1. bare Cu(111), reaction HfCl4 → HfCl3* + Cl* at a full inhibitor layer of butylphosphonic acid (bound by BuPO3H2 → PC4H10O3* + ½ H2; 5.4 per nm²), less one molecule per cell,, 1.48 nm² cell: r²SCAN+rVV10 (remark: not checked against measurements; the inhibitors move aside, over an unknown barrier; the reference layer relaxed to a lower form) reaction energy to the adsorbed products, relative to the separated reactants -1.68 eV